We ran LAK on r²SCAN geometries on an O atom (bonded to 1 In, 1 Ga and 1 Zn; 3.04 Å from the defect) at interstitial H (charge -1; as H on metal; nearest metals Zn at 1.7 Å, In at 2.0 Å, In at 2.8 Å, Zn at 3.1 Å and Ga at 3.4 Å) in amorphous In-Ga-Zn-O (In:Ga:Zn = 1:1:2) (remark: such values missed their lab check; a learned potential made the glass; usually not the lowest form at this charge) and found that its ¹⁷O quadrupole coupling C_Q (eQV_zz/h) is 3.99 MHz.
When the reaction H2O* → OH* + H* on Mo(321) precovered with 1.2 PhEt per nm² (1.67 nm² cell, PhEt: ethylbenzene) is calculated with harmonic transition-state theory on RPBE//rev-vdW-DF2, the decadic logarithm of the forward rate coefficient in s⁻¹ at 200 °C is 7.6, the decadic logarithm of the forward rate coefficient in s⁻¹ at 300 °C is 8.6, the decadic logarithm of the forward rate coefficient in s⁻¹ at 400 °C is 9.2 and the common logarithm of the rate constant of the back reaction in s⁻¹ per site, at 300 °C and unit coverages is -6.8.
We ran hybrid DFT (HSE06) on a Ga vacancy near the interface of SiO2 on the polar faces of Al0.25Ga0.75N (0.8 Å into the Al0.25Ga0.75N from interface 1, the metal face, (0001), of Al0.25Ga0.75N against SiO2, at a site bonded to 3 N + 1 O) (remark: one site in one model; this method missed its lab check) and found that its 14N isotropic hyperfine interaction at the main spin-bearing atom, charge state +2 is 25.4 MHz.
We ran DFT (r2SCAN) on Ag on Zn's site next to a vacancy of Zn in wurtzite ZnO (P63mc) (net spin 0 μB at charge -1 and 1 μB at charge -2) and found that its total mass-weighted distortion ΔQ (-1/-2) is 2.21 amu^½ Å and its maximum displacement of any atom between the q = -1 and q = -2 geometries is 0.18 Å.
When an isolated Sb adatom at the A step of stepped Os(0001) (square microfacet) is calculated with DFT-PBEsol, the energy at the lower step edge relative to the terrace is -1.253 eV.
We ran DFT (r2SCAN) on an Ca atom inserted into amorphous La2Si2O7 (charge +2, Fermi level at mid-gap, mean over cells' lowest sites) (remark: not checked against measurements; a learned potential made the glass) and found that its solution energy with bulk calcium as the reference state is -4.42 eV and its insertion energy relative to an isolated Ca atom is -6.52 eV.
We ran DD-PBE0 on HSE06 geometries on Li on Zn's site next to interstitial F in InGaZnO4 (P2/m) (Ga and Zn ordered in rows, charge +1, spin 3/2, about C1 symmetry, nucleus: Zn with 4 O at 1.94 to 1.98 Å, 4.22 Å from the atom with the most spin) and found that its quadrupole coupling constant of ⁶⁷Zn is -6.43 MHz and its local spin population from Voronoi analysis is 0.003 electrons.
When the 12 O atoms (those within 4 Å of the defect) at interstitial H (charge -1; as H on metal; nearest metals Ga at 1.6 Å, Ga at 2.0 Å, Ga at 3.1 Å, Ga at 3.6 Å and Ga at 3.6 Å) in amorphous Ga2O3 is calculated with DFT (r2SCAN) (remark: not checked against measurements; a learned potential made the glass; usually not the lowest form at this charge; without the cell's charged background, about 0.2 eV higher per unit of positive charge), the mean initial-state chemical shift in O 1s binding energy with respect to the same sites in the defect-free host is -0.24 eV.
When fluorine interstitial defect in a-In-Zn-O, In/Zn = 1/2 (mean over sites) is calculated with HSE06 (relaxed in HSE06) (remark: a learned potential made the glass; not checked against measurements; a lower hop is often missed; one hop doesn't show how mobile it is), the lowest F hopping barrier, q = -1 is 0.97 eV.
We ran RPBE//rev-vdW-DF2 on Ir(CH2CHCH2)3* → Ir(CH2CHCH2)2(CH2CCH2)* + H* on Ir(211) already carrying 7.7 × 10¹⁴ NH/cm² (1.82 nm² cell) (remark: the reactant is unbound in this method, so this means little) and found that its activation barrier relative to the adsorbed reactant is 0.89 eV.
We ran r²SCAN ΔSCF on r²SCAN+rVV10 geometries on a C atom (bonded to 3 H and C) of intact adsorbed EtOH on a-Ta2O5 functionalized with OH at 4.7 groups/nm² (coverage 0.79 per nm²) (remark: its lab check passed, but had no case like this; one small patch, and a learned potential made the glass; the surface is metastable, as it has a lower form) and found that its C 1s core-level binding energy (CLBE, from the surface's pre-adsorption vacuum level, aligned to one measured peak) is 289.94 eV.
When the aqueous half-reaction [Ce(C2O4)(H2O)6]²⁺ + H2O + e⁻ ⇌ [Ce(C2O4)(H2O)7]⁺ (ligand, in any protonation state: oxalate) is calculated with r²SCAN-D4/SMD//B3LYP-D4 with no outer waters and a literature proton hydration energy (remark: the same calculation in ωB97M-V/SMD missed its lab check; the method's mean absolute error on like measurements is 0.26 V; Ce's f orbital was held fixed, which can move it by several kJ/mol), the standard potential E° vs. SHE is 0.99 V.
We ran DFT (r2SCAN) on the Si–O complex (Si_La–O_i) in hexagonal La2O3 (P-3m1) (charge -1, at a 4-fold site of O, C1 but nearly Cs symmetry, local vibrational mode: the highest of 5, mainly a stretch of Si-O) (remark: its lab check passed, but had no case like this; the structure may be metastable in r2SCAN) and found that its ν_harm(¹⁸O) − ν_harm(¹⁶O) for isotopic substitution of the defect O is -30.6 1/cm and its isotopic shift Δν in the harmonic approximation (³⁰Si relative to ²⁸Si at the Si atom of the defect) is -10.8 1/cm.
When C on Si's site next to Ti on Si's site in β-Si3N4 (P63/m) (in its lowest form at each charge) is calculated with DD-r²SCAN (remark: not checked against measurements), the trace of the relaxation volume tensor for q = +1, EF at the VBM is 2.1 Å^3 and the defect relaxation volume in charge state +1 at EF = E_CBM is 4.3 Å^3.
We ran DFT-PBEsol on perovskite BaTiO3 with 1 Ti replaced by Sc and 1 O by F in a supercell of 8 formula units (lowest arrangement found, stress-free, space group Cm, pseudocubic axes a ≤ b ≤ c) (remark: the same calculation in PBEsol on the r2SCAN+rVV10 structure missed its lab check) and found that its ion-clamped dielectric constant in the a direction is 5.75, its optical dielectric constant along the b axis is 5.75 and its clamped-ion dielectric constant in the c direction is 5.38.
When an O atom (of a hydroxyl; neighbours In at 2.16 Å (which has 6 O), In at 2.45 Å (6 O); H at 0.970 Å; 0.97 Å from the defect) at interstitial H (charge +1; as a hydroxyl; nearest metals In at 2.5 Å, In at 2.7 Å, Ga at 3.0 Å, In at 3.2 Å and In at 3.3 Å) in amorphous In-Ga-Zn-O (In:Ga:Zn = 1:4:1) (1 eV broadening, energy scale calibrated to ZnO's measured peak) is calculated with r²SCAN with half a core hole (remark: not checked against measurements; a learned potential made the glass), the O K-edge absorption cross section at the 1st of 4 peaks is 1.05 Mb, the O K-edge XANES peak height (absolute cross section, 2nd of 4 peaks) is 1.04 Mb, the maximum cross-section of the 3rd of 4 peaks in the O K-edge absorption spectrum is 1.06 Mb and the photoabsorption cross-section σ at O K-edge peak 4 of 4 is 0.57 Mb.
We ran HSE06 + transition-state theory with r²SCAN prefactors on O vacancy in amorphous In–Zn–O with a cation ratio In:Zn of 1:3 (153-atom sample no. 1) (remark: a learned potential made the glass; not checked against measurements; corrected for the glass's own relaxation) and found that its Arrhenius activation energy of the defect diffusivity (q = +2, 100–400 °C) is 1.44 eV and its log10 D0 (cm²/s), q = +2, 100–400 °C is -1.3.
When the etch reaction AgCl(s) + C2H6(g) → Ag(C2H5)(g) + HCl(g) of bulk AgCl (Fm-3m) is calculated with r²SCAN+rVV10, the total reaction energy per atom removed is 4.02 eV.
When the elementary step Zn(Me-amd)* → Zn* + Me-amd* on the Co(0001) surface (Me-amd: N,N'-dimethylacetamidinate) is calculated with rev-vdW-DF2 (remark: the saddle has no imaginary mode on a rigid slab), the length of the breaking Zn-N bond in the transition state is 2.34 Å, the net adsorbate charge at the transition state from Bader analysis is -0.50 e and the E_ZPE(TS) − E_ZPE(IS) is -0.04 eV.
When the Mg–F complex (Mg_Ga–F_i) in GaN (charge 0, atom: F with 1 N at 1.51 Å and 1 Mg at 1.86 Å, part of the defect) is calculated with r²SCAN ΔSCF (remark: such values missed their lab check, which had only other elements), the F 1s core-level binding energy shift relative to substitutional F on the N site in charge state +2 is -0.68 eV, the initial-state F 1s binding-energy shift with respect to the F_N defect with charge +2 is -0.60 eV and the core-hole screening contribution to the F 1s binding-energy shift with respect to substitutional F_N with charge +2 is -0.08 eV.
When the reaction Ti(CH3)2Cp2* + H* → Ti(CH3)Cp2* + CH4* on Si/Ti-terminated Ti5Si3(0001) is calculated with RPBE//rev-vdW-DF2 (remark: the program warned about an electronic state), the activation barrier with respect to the separately adsorbed reactants is 1.75 eV.
We ran DFT (LDA) on NaCl-type AlN with hafnium substituting for 2.08% of the cations and carbon for 2.08% of the anions (stress-free, one quasi-random Al47HfCN47 cell) (remark: the same calculation in r2SCAN+rVV10 missed its lab check) and found that its energy relative to the wurtzite phase is 196.6 meV per formula unit.
We ran ωB97M-V/SMD//B3LYP-D4 on water-induced Al–O bond scission in aqueous Al(OH)F(H2O)-OAl(OH)2(H2O) (a molecular model of Al2O3) (3 further explicit waters, in pure water, hydrolysis) (remark: this method missed its lab check; includes the metal's uptake of water; the metal may hold too few waters; forms with a further bridge, which can be much lower, were left out) and found that its ΔE_elec of the product complex vs. separated reactants is -76.3 kJ mol⁻¹.
We ran rev-vdW-DF2 on the reaction Ni(iPr-amd)2* → Ni(iPr-amd)* + iPr-amd* on Ni/Si-terminated NiSi(111) precovered with 2.6 H per nm² (1.54 nm² cell, iPr-amd: N,N'-diisopropylacetamidinate) (remark: this method missed its lab check on clean surfaces' barriers; the layer rearranges into a higher form than its reference, and a lower one may exist; the clean surface was searched harder than the layer; it binds differently on the clean surface; the clean surface's value is doubtful) and found that its ETS(covered) − ETS(clean), both relative to the gas phase is -0.60 eV.
We ran DD-r²SCAN + one-dimensional multiphonon theory with HSE06 coupling on the Ge vacancy in rutile GeO2 (net spin 2 μB at charge -2 and 1 μB at charge -3) (remark: the carrier changes its orbital on the way; from an extrapolated curve; such values missed their lab check badly, and real capture can be far faster) and found that its direct nonradiative multiphonon electron capture cross section at T = 300 K, initial charge state -2 is 3e-20 cm².
When the aqueous [Ti(SO4)(H2O)5]⁺ ion (octahedral, doublet, ligand bound by 1 sulfuryl O; ligand, in any protonation state: sulfate) is calculated with ωB97M-V/SMD//B3LYP-D4 with no outer waters, the IAO charge on Ti is 1.46 e, the q_IAO(SO4 ligand) is -1.37 e, the IAO group charge averaged over the water ligands is 0.18 e, the highest IAO charge on any H atom is 0.452 e and the spin population at the Ti center is 0.99.
When an O atom (neighbours In at 2.10 Å (which has 4 O), In at 2.17 Å (5 O), In at 2.24 Å (6 O), In at 2.41 Å (5 O); 2.57 Å from the defect) at an O vacancy (charge +2; the missing O was bonded to 3 In; nearest metals In at 2.2 Å, In at 2.4 Å, In at 2.6 Å, In at 3.0 Å and In at 3.4 Å) in amorphous In2O3 is calculated with r²SCAN ΔSCF (remark: not checked against measurements; a learned potential made the glass; without the cell's charged background, about 0.2 eV higher per unit of positive charge), the O 1s core-level shift (CLS) from the mean O binding energy in the pristine film is 1.20 eV.
We ran DFT (r2SCAN) on Ni replacing Sc in cubic ScAl (Pm-3m) (rich limits set by the pure elements or spontaneous vacancies, ignoring other compounds) (remark: not checked against measurements; may not be converged with the cell's size) and found that its heat of solution of bulk nickel at the Sc-rich limit is 0.40 eV and its heat of solution of bulk nickel at the Al-rich limit is -0.59 eV.
When polar orthorhombic (Pca21) ZrO2 with Zn on 6.25% of the cation sites and W on 6.25% of the cation sites (stress-free, one quasi-random Zr28Zn2W2O64 cell, uniform polarization reversal with the polar and spacer layers swapping roles) is calculated with r²SCAN+rVV10 (remark: not checked against measurements), the energy offset of the reversed-polarization state from the starting state, without dopant migration is 7.5 meV per formula unit and the half of the polarisation reversal 2P_s along the c-axis is 52.4 μC/cm².
We ran HISS on the Al–vacancy complex (Al_Hf–V_O) in m-HfO2 (on the O site with 4 Hf neighbours at a mean 2.20 Å, net spin 1 μB at charge 0 and 0 μB at charge -1, in a metastable form at charge 0) (remark: the host also self-traps holes; such values missed their lab check) and found that its vertical optical emission energy, defect to valence band, charge -1 before capture is 3.74 eV and its E_opt (vertical), hole photoionization to the valence band from charge 0 is 5.87 eV.
When SiH4* dissociation into SiH3* and H* on Si-terminated Mo3Si(110) with 7.4 preadsorbed Br atoms per nm² (1.35 nm² cell) is calculated with RPBE//rev-vdW-DF2, the activation barrier relative to the adsorbed reactant is 1.38 eV and the TS energy vs. gas-phase reactant is 1.48 eV.
When the In–In complex (In_Si–In_Si) in Si (in its lowest form at each charge) is calculated with DD-r²SCAN, the trace of the relaxation volume tensor for q = -1, EF at the VBM is 22.2 Å^3, the defect relaxation volume in charge state -1 at EF = E_CBM is 25.0 Å^3, the dΔE_f/dε for (001) in-plane biaxial strain (positive in tension), q = -1, εF = 0 at the VBM is -174 meV/%, the dE_f/dε for uniaxial stress ∥ [110] (ε > 0 in tension, q = -1, EF = E_VBM, min. over orientations) is -114 meV/% and the max ∂E_form/∂ε for [110] uniaxial stress, tension positive, maximum taken over orientations, charge state q = -1, εF = VBM is -49 meV/%.